Calculated properties

Compound & Space group & System & Theory & Remark & Result \\
\hline
amorphous 1:4:1 indium-gallium-zinc oxide & - & In atom (neighbours O at 2.04, 2.09, 2.18, 2.19 and 2.33 Å; nearest metal Zn at 3.15 Å; 2.38 Å from the defect) at an O vacancy (charge +2; the missing O was bonded to 1 In, 1 Ga and 1 Zn; nearest metals Zn at 2.2 Å, In at 2.4 Å, Ga at 2.7 Å, Ga at 3.2 Å and Ga at 3.8 Å) & r2SCAN ΔSCF & not checked against measurements; a learned potential made the glass; without the cell's charged background, about 0.2 eV higher per unit of positive charge & core-level In 3d binding-energy shift (relative to its element's mean in the defect-free film) 0.70 eV \\
amorphous SiO2 on amorphous InGaZnO4 & - & In atom (bonded to 5 O at 1.96 to 2.47 Å; 5.2 Å from the defect's centre; 0.3 Å into the amorphous SiO2 from the interface) at an O vacancy with added N (charge +5; 0.9 Å into the amorphous InGaZnO4 from the interface) in a stack & r2SCAN ΔSCF on HSE06 geometries & atoms' shifts narrowly missed their lab check; one small model of the interface; includes a wider rearrangement of the stack; an unsure alignment; atoms move off their sites & core-level In 3d binding-energy shift (relative to the same atom without the defect) 1.35 eV \\
diamond-cubic Ge & Fd-3m & In on Ge's site next to Sb on Ge's site, at the measured lattice, charge 0, atom: In with 3 Ge at 2.54 Å and 1 Sb at 2.74 Å, part of the defect & r2SCAN ΔSCF & such values missed their lab check, which had only other elements; one k-point can split like atoms by about 0.3 eV & core-level In 3d binding-energy shift (relative to In on Ge's site at charge -1) 0.44 eV; initial-state part of the In 3d shift (relative to In on Ge's site at charge -1) 0.42 eV; final-state (screening) part of the In 3d shift (relative to In on Ge's site at charge -1) 0.02 eV \\
non-crystalline InGaZnO$_{4}$ & - & metal atom (of those within 4 Å) whose 1s level changes most at an O vacancy (charge +2) & r2SCAN ΔSCF & not checked against measurements; a learned potential made the glass; without the cell's charged background, about 0.2 eV higher per unit of positive charge; some sites include a lasting rearrangement of the glass & core-level In 3d binding-energy shift (relative to its element's mean in the defect-free film, mean over the 9 sites where it's bonded to 4 O) 0.52 eV; core-level In 3d binding-energy shift (relative to its element's mean in the defect-free film, mean over the 15 sites where it's bonded to 5 O) 0.34 eV; core-level Zn 2p binding-energy shift (relative to its element's mean in the defect-free film, mean over 36 sites where that is Zn) 0.50 eV; core-level Zn 2p binding-energy shift (relative to its element's mean in the defect-free film, lowest of 36 sites where that is Zn) -0.75 eV; core-level Zn 2p binding-energy shift (relative to its element's mean in the defect-free film, highest of 36 sites where that is Zn) 1.21 eV; core-level Zn 2p binding-energy shift (relative to its element's mean in the defect-free film, mean over the 13 sites where it's bonded to 3 O) 0.78 eV \\
amorphous 10:1:1 indium-gallium-zinc oxide & - & In atom (neighbours O at 2.10, 2.18, 2.21, 2.25 and 2.43 Å; H at 1.83 Å; nearest metal Zn at 3.14 Å; 1.83 Å from the defect) at an O vacancy holding two H (charge 0; as two H on metals; the missing O was bonded to 2 Ga and 1 Zn; nearest metals Ga at 1.6 Å, Ga at 2.1 Å, Zn at 2.1 Å, Ga at 3.2 Å and In at 3.5 Å) & LAK ΔSCF on r2SCAN geometries & not checked against measurements; a learned potential made the glass; includes a lasting rearrangement of the glass & core-level In 3d binding-energy shift (relative to its element's mean in the defect-free film) -0.26 eV \\
amorphous oxide of In and Zn in the atomic ratio 1:3 & - & In atom (neighbours O at 2.09, 2.12, 2.22 and 2.31 Å; H at 1.75 Å; nearest metal In at 3.13 Å; 1.75 Å from the defect) at an O vacancy holding two H (charge +2; as one H on metal and a hydroxyl; the missing O was bonded to 3 In and 1 Zn; nearest metals Zn at 1.7 Å, In at 2.0 Å, In at 2.6 Å, In at 3.0 Å and In at 3.6 Å) & r2SCAN ΔSCF & not checked against measurements; a learned potential made the glass; without the cell's charged background, about 0.2 eV higher per unit of positive charge & core-level In 3d binding-energy shift (relative to its element's mean in the defect-free film) -0.01 eV \\
CuAu-type In$_{0.5}$Ga$_{0.5}$As & - & complex of hydrogen in an interstitial position and sulfur substituting for arsenic, In and Ga in alternate (001) planes (the real alloy is mostly random), charge 0, atom: In with 1 S at 2.57 Å and 3 As at 2.61 to 2.63 Å, 2.6 Å from the defect & HSE06 ΔSCF on r2SCAN geometries & such values missed their lab check, which had only other elements; one k-point can split like atoms by about 0.3 eV & core-level In 3d binding-energy shift (relative to the perfect crystal) 0.29 eV \\
zinc blende InP & - & complex of sulfur substituting for phosphorus and a phosphorus-on-indium antisite defect, charge +1, atom: In with 1 S at 2.52 Å and 3 P at 2.53 to 2.55 Å, 2.5 Å from the defect & PBEsol ΔSCF on r2SCAN geometries & such values missed their lab check, which had only other elements; one k-point can split like atoms by about 0.3 eV & core-level In 3d binding-energy shift (relative to the perfect crystal) 0.31 eV \\
amorphous In-Ga-Zn oxide (In:Ga:Zn = 5:1:3) & - & In atom (neighbours O at 2.06, 2.09, 2.15 and 2.19 Å; H at 1.84 Å; nearest metal Zn at 3.15 Å; 1.84 Å from the defect) at an O vacancy holding two H (charge 0; as two H on metals; the missing O was bonded to 2 In and 2 Zn; nearest metals In at 2.1 Å, Zn at 2.3 Å, In at 2.4 Å, Zn at 2.6 Å and Zn at 3.7 Å) & HSE06 ΔSCF on r2SCAN geometries & not checked against measurements; a learned potential made the glass & core-level In 3d binding-energy shift (relative to its element's mean in the defect-free film) -0.10 eV \\
amorphous 2:3:1 indium-gallium-zinc oxide & - & In atom (with a share of the trapped electrons; neighbours O at 2.17, 2.17, 2.18 and 2.34 Å; nearest metal In at 2.80 Å; 4.26 Å from the defect) at an O vacancy holding one H (charge -1; as H on metal; the missing O was bonded to 3 In and 1 Ga; nearest metals Ga at 2.0 Å, In at 2.3 Å, In at 2.3 Å, In at 2.4 Å and Ga at 2.8 Å) & HSE06 ΔSCF on r2SCAN geometries & not checked against measurements; a learned potential made the glass; it may ionize in a larger cell; metals trap two of the electrons, and in HSE06 such forms are almost never as stable as charge +1; includes a lasting rearrangement of the glass; without the cell's charged background, about 0.2 eV higher per unit of positive charge & core-level In 3d binding-energy shift (relative to its element's mean in the defect-free film) -0.69 eV \\
amorphous 1:3:2 indium-gallium-zinc oxide & - & In atom (neighbours O at 2.07, 2.14, 2.14 and 2.21 Å; H at 1.84 Å; nearest metal Ga at 2.98 Å; 1.84 Å from the defect) at interstitial H (charge -1; as H on metal; nearest metals In at 1.8 Å, In at 2.3 Å, Ga at 2.4 Å, Ga at 2.7 Å and Ga at 3.1 Å) & r2SCAN ΔSCF & not checked against measurements; a learned potential made the glass; usually not the lowest form at this charge; includes a lasting rearrangement of the glass; without the cell's charged background, about 0.2 eV higher per unit of positive charge & core-level In 3d binding-energy shift (relative to its element's mean in the defect-free film) -0.17 eV \\
amorphous 4:1:1 indium-gallium-zinc oxide & - & In atom (with a share of the trapped electrons; neighbours O at 2.14, 2.18, 2.19, 2.19 and 2.38 Å; nearest metal In at 2.79 Å; 2.05 Å from the defect) at an O vacancy (charge 0; the missing O was bonded to 4 In; nearest metals In at 2.0 Å, In at 2.1 Å, In at 2.5 Å, In at 2.7 Å and Ga at 3.4 Å) & LAK ΔSCF on r2SCAN geometries & not checked against measurements; a learned potential made the glass & core-level In 3d binding-energy shift (relative to its element's mean in the defect-free film) -0.28 eV \\
amorphous oxide of In and Zn in the atomic ratio 5:1 & - & In atom (neighbours O at 2.10, 2.16, 2.17, 2.19 and 2.63 Å; H at 1.77 Å; nearest metal Zn at 3.24 Å; 1.77 Å from the defect) at interstitial H (charge -1; as H on metal; nearest metals In at 1.8 Å, Zn at 1.9 Å, In at 2.8 Å, Zn at 2.9 Å and In at 2.9 Å) & r2SCAN ΔSCF & not checked against measurements; a learned potential made the glass; usually not the lowest form at this charge; without the cell's charged background, about 0.2 eV higher per unit of positive charge & core-level In 3d binding-energy shift (relative to its element's mean in the defect-free film) -0.36 eV \\
amorphous In-Ga oxide (In:Ga = 1:1) & - & In atom (with a share of the trapped electrons; neighbours O at 2.24, 2.25, 2.29, 2.31 and 2.61 Å; nearest metal Ga at 3.15 Å; 1.74 Å from the defect) at an O vacancy (charge 0; the missing O was bonded to 3 In and 1 Ga; nearest metals In at 1.7 Å, In at 2.0 Å, In at 2.4 Å, Ga at 2.4 Å and Ga at 3.4 Å) & LAK ΔSCF on r2SCAN geometries & not checked against measurements; a learned potential made the glass & core-level In 3d binding-energy shift (relative to its element's mean in the defect-free film) -0.58 eV \\
amorphous HfO2 on amorphous In3GaZn2O8 & - & In atom (bonded to 5 O at 2.05 to 2.32 Å and 1 H at 2.13 Å; bonded to the added H; 3.3 Å into the amorphous In3GaZn2O8 from the interface) at an O vacancy with added 2 H (charge +2; 1.3 Å into the amorphous In3GaZn2O8 from the interface) in a stack & PBEsol ΔSCF on HSE06 geometries & atoms' shifts narrowly missed their lab check; one small model of the interface & core-level In 3d binding-energy shift (relative to the same atom without the defect) 0.43 eV; initial-state part of the In 3d shift (relative to the same atom without the defect) 0.51 eV; final-state (screening) part of the In 3d shift (relative to the same atom without the defect) -0.08 eV \\
amorphous 5:1:6 indium-gallium-zinc oxide & - & In atom (neighbours O at 2.05, 2.08, 2.12, 2.18 and 2.21 Å; nearest metal In at 3.03 Å; 2.67 Å from the defect) at interstitial H (charge +1; as a hydroxyl; nearest metals In at 2.6 Å, In at 2.7 Å, In at 2.7 Å, Zn at 2.9 Å and Ga at 2.9 Å) & r2SCAN ΔSCF & not checked against measurements; a learned potential made the glass; includes a lasting rearrangement of the glass; without the cell's charged background, about 0.2 eV higher per unit of positive charge & core-level In 3d binding-energy shift (relative to its element's mean in the defect-free film) -0.06 eV \\
amorphous In2O3 & - & In atom (neighbours O at 2.04, 2.07, 2.19, 2.19 and 2.30 Å; nearest metal In at 3.01 Å; 3.29 Å from the defect) at an O vacancy (charge +2; the missing O was bonded to 3 In; nearest metals In at 2.3 Å, In at 2.4 Å, In at 3.3 Å, In at 3.4 Å and In at 4.0 Å) & r2SCAN ΔSCF & not checked against measurements; a learned potential made the glass; includes a lasting rearrangement of the glass; without the cell's charged background, about 0.2 eV higher per unit of positive charge & core-level In 3d binding-energy shift (relative to its element's mean in the defect-free film) 0.28 eV \\
amorphous In-Zn oxide (In:Zn = 2:1) & - & In atom (with a share of the trapped electrons; neighbours O at 2.05, 2.12 and 2.35 Å; nearest metal In at 2.77 Å; 2.67 Å from the defect) at interstitial H (charge -1; as a hydroxyl; nearest metals Zn at 2.4 Å, Zn at 2.5 Å, In at 2.7 Å, In at 2.8 Å and In at 3.0 Å) & HSE06 ΔSCF on r2SCAN geometries & not checked against measurements; a learned potential made the glass; metals trap two of the electrons, and in HSE06 such forms are almost never as stable as charge +1; includes a lasting rearrangement of the glass; without the cell's charged background, about 0.2 eV higher per unit of positive charge & core-level In 3d binding-energy shift (relative to its element's mean in the defect-free film) 0.02 eV \\
amorphous 2:1:3 indium-gallium-zinc oxide & - & In atom (neighbours O at 2.07, 2.22, 2.24 and 2.29 Å; H at 1.78 Å; nearest metal In at 3.29 Å; 1.78 Å from the defect) at an O vacancy holding two H (charge +2; as one H on metal and a hydroxyl; the missing O was bonded to 3 In and 1 Zn; nearest metals In at 2.0 Å, Zn at 2.3 Å, In at 2.4 Å, In at 2.8 Å and Zn at 2.8 Å) & LAK ΔSCF on r2SCAN geometries & not checked against measurements; a learned potential made the glass; without the cell's charged background, about 0.2 eV higher per unit of positive charge & core-level In 3d binding-energy shift (relative to its element's mean in the defect-free film) 0.41 eV \\
a-HfO$_{2}$/a-InGa$_{3}$Zn$_{2}$O$_{8}$ stack & - & In atom (bonded to 4 O at 2.05 to 2.07 Å; 3.0 Å from the defect's centre; 5.4 Å into the amorphous InGa3Zn2O8 from the other interface) at an O vacancy with added 2 H (charge +4; 6.2 Å into the amorphous InGa3Zn2O8 from the interface) in a stack & r2SCAN ΔSCF on HSE06 geometries & atoms' shifts narrowly missed their lab check; one small model of the interface; includes a wider rearrangement of the stack; atoms move off their sites; the passivant doesn't stay bonded at the defect & core-level In 3d binding-energy shift (relative to the mean line inside the amorphous InGa3Zn2O8 without the defect) 0.99 eV \\
amorphous 4:2:3 indium-gallium-zinc oxide & - & metal with a share of the trapped electrons at interstitial H (charge -1; with two electrons trapped on metals) & HSE06 ΔSCF on r2SCAN geometries & not checked against measurements; a learned potential made the glass; without the cell's charged background, about 0.2 eV higher per unit of positive charge; most sites may ionize in a larger cell; some sites include a lasting rearrangement of the glass; most sites are probably less stable than at charge +1 & core-level In 3d binding-energy shift (relative to its element's mean in the defect-free film, mean over 30 sites where that is In) -0.53 eV; core-level In 3d binding-energy shift (relative to its element's mean in the defect-free film, lowest of 30 sites where that is In) -1.23 eV; core-level In 3d binding-energy shift (relative to its element's mean in the defect-free film, highest of 30 sites where that is In) 0.09 eV; core-level In 3d binding-energy shift (relative to its element's mean in the defect-free film, mean over the 9 sites where it's bonded to 3 O) -0.50 eV; core-level In 3d binding-energy shift (relative to its element's mean in the defect-free film, mean over the 16 sites where it's bonded to 4 O) -0.54 eV \\
amorphous 3:1:1 indium-gallium-zinc oxide & - & In atom (with a share of the trapped electrons; neighbours O at 2.16, 2.17, 2.30 and 2.36 Å; nearest metal Ga at 2.66 Å; 4.73 Å from the defect) at an O vacancy holding one H (charge -1; as H on metal; the missing O was bonded to 2 In and 1 Ga; nearest metals In at 2.0 Å, Ga at 2.2 Å, In at 2.3 Å, In at 3.4 Å and Ga at 3.6 Å) & r2SCAN ΔSCF & not checked against measurements; a learned potential made the glass; metals trap two of the electrons, and in HSE06 such forms are almost never as stable as charge +1; without the cell's charged background, about 0.2 eV higher per unit of positive charge & core-level In 3d binding-energy shift (relative to its element's mean in the defect-free film) -0.13 eV \\
amorphous oxide of In and Zn in the atomic ratio 1:5 & - & In atom (neighbours O at 2.09, 2.12, 2.16, 2.24, 2.35 and 2.44 Å; nearest metal Zn at 3.07 Å), defect-free, melt-quenched sample 6 & HSE06 ΔSCF on r2SCAN geometries & not checked against measurements; a learned potential made the glass & core-level In 3d binding-energy shift (relative to its element's mean in the defect-free film) -0.05 eV \\
amorphous 3:2:1 indium-gallium-zinc oxide & - & In atom (neighbours O at 2.08, 2.12, 2.13, 2.33 and 2.38 Å; H at 1.93 Å; nearest metal In at 3.12 Å; 1.93 Å from the defect) at an O vacancy holding one H (charge +1; as H on metal; the missing O was bonded to 3 In and 1 Ga; nearest metals In at 2.1 Å, In at 2.3 Å, In at 2.3 Å, Ga at 2.4 Å and Ga at 3.7 Å) & r2SCAN ΔSCF & not checked against measurements; a learned potential made the glass; without the cell's charged background, about 0.2 eV higher per unit of positive charge & core-level In 3d binding-energy shift (relative to its element's mean in the defect-free film) 0.13 eV \\